{"compound": "Pd8Zn2P", "space_group": "P4/mmm", "system": "Cd_Zn defect, 1 in 8", "method": "DFT (PBEsol)", "energy of substitution [eV]": 0.23}